compound  symmetry  method  result
C<sub>14</sub>H<sub>12</sub>CuN<sub>2</sub>O<sub>8</sub>S<sub>2</sub>  P-1, no. 2  r2SCAN+rVV10  V<sub>zz</sub> at the N nucleus 6.36 ×10²¹ V/m²; (V<sub>xx</sub> − V<sub>yy</sub>)/V<sub>zz</sub> at the N site 0.77; abs(C<sub>Q</sub>) for N 3.14 MHz; max. NQR freq. (N) 2.97 MHz; V<sub>zz</sub> at the Cu nucleus -15.2 ×10²¹ V/m²; (V<sub>xx</sub> − V<sub>yy</sub>)/V<sub>zz</sub> at the Cu site 0.20
GaPdSr  Pnma, no. 62  r2SCAN meta-GGA  V<sub>zz</sub> at the Sr nucleus 1.94 ×10²¹ V/m²; (V<sub>xx</sub> − V<sub>yy</sub>)/V<sub>zz</sub> at the Sr site 0.17; abs(C<sub>Q</sub>) for Sr 14.3 MHz; max. NQR freq. (Sr) 2.37 MHz; V<sub>zz</sub> at the Pd nucleus 4.97 ×10²¹ V/m²; (V<sub>xx</sub> − V<sub>yy</sub>)/V<sub>zz</sub> at the Pd site 0.19
LaAu4Sn12  Im-3  r2SCAN meta-GGA  V<sub>zz</sub> at the La nucleus 0.00 ×10²¹ V/m²; V<sub>zz</sub> at the Sn nucleus -6.26 ×10²¹ V/m²; (V<sub>xx</sub> − V<sub>yy</sub>)/V<sub>zz</sub> at the Sn site 0.79
VWSe2S2  P-6m2  r2SCAN+rVV10  V<sub>zz</sub> at the Se nucleus -10.3 ×10²¹ V/m²; (V<sub>xx</sub> − V<sub>yy</sub>)/V<sub>zz</sub> at the Se site 0.00; V<sub>zz</sub> at the S nucleus -5.27 ×10²¹ V/m²; (V<sub>xx</sub> − V<sub>yy</sub>)/V<sub>zz</sub> at the S site 0.00; abs(C<sub>Q</sub>) for S 8.84 MHz; max. NQR freq. (S) 4.42 MHz
NiO<sub>9</sub>P<sub>2</sub>W  Pnma, no. 62  r2SCAN+U  V<sub>zz</sub> at the Ni nucleus -9.26 ×10²¹ V/m²; (V<sub>xx</sub> − V<sub>yy</sub>)/V<sub>zz</sub> at the Ni site 0.98; abs(C<sub>Q</sub>) for Ni 36.3 MHz; max. NQR freq. (Ni) 20.8 MHz; V<sub>zz</sub> at the W nucleus -31.2 ×10²¹ V/m²; (V<sub>xx</sub> − V<sub>yy</sub>)/V<sub>zz</sub> at the W site 0.36
Y2Ni4PdGa3  P-4m2  r2SCAN meta-GGA  V<sub>zz</sub> at the Y nucleus 3.01 ×10²¹ V/m²; (V<sub>xx</sub> − V<sub>yy</sub>)/V<sub>zz</sub> at the Y site 0.38; V<sub>zz</sub> at the Pd nucleus -2.29 ×10²¹ V/m²; (V<sub>xx</sub> − V<sub>yy</sub>)/V<sub>zz</sub> at the Pd site 0.00; abs(C<sub>Q</sub>) for Pd 36.6 MHz; max. NQR freq. (Pd) 11.0 MHz
AtGdPo  Pmmn, no. 59  r2SCAN+rVV10  V<sub>zz</sub> at the Gd nucleus 4.08 ×10²¹ V/m²; (V<sub>xx</sub> − V<sub>yy</sub>)/V<sub>zz</sub> at the Gd site 0.22; abs(C<sub>Q</sub>) for Gd 125 MHz; max. NQR freq. (Gd) 63.1 MHz; V<sub>zz</sub> at the Po nucleus 5.06 ×10²¹ V/m²; (V<sub>xx</sub> − V<sub>yy</sub>)/V<sub>zz</sub> at the Po site 1
BiCNZr<sub>3</sub>  P-3m1, no. 164  r2SCAN meta-GGA  V<sub>zz</sub> at the C nucleus 0.49 ×10²¹ V/m²; (V<sub>xx</sub> − V<sub>yy</sub>)/V<sub>zz</sub> at the C site 0.00; V<sub>zz</sub> at the Bi nucleus -51.4 ×10²¹ V/m²; (V<sub>xx</sub> − V<sub>yy</sub>)/V<sub>zz</sub> at the Bi site 0.00; abs(C<sub>Q</sub>) for Bi 525 MHz; max. NQR freq. (Bi) 87.5 MHz